First-principles data

According to LDA, rock-salt barium oxide has a mean electron effective mass of 0.51 electron masses. As measured, BaO (phase not stated) has an electron mass of 0.59 m_e (600 K, Hall mobility).